InGaZnO4 in the amorphous phase, O atom (neighbours Ga at 1.92 Å (which has 6 O), In at 2.10 Å (6 O), In at 2.12 Å (6 O)), quenched, defect-free, sample ID 6, 1 eV broadening applied, energy calibrant: measured ZnO peak / r²SCAN with a full core hole (remark: such values missed their lab check; a learned potential made the glass) / onset of the O K-edge absorption (where the cross-section reaches 0.25 Mb) 531.74 eV / centroid of the O K-edge absorption (over 528 to 548 eV) 538.43 eV / peak energy of the O K-edge absorption (1st of 3 peaks) 533.5 eV / peak energy of the O K-edge absorption (2nd of 3 peaks) 535.6 eV / peak energy of the O K-edge absorption (3rd of 3 peaks) 538.5 eV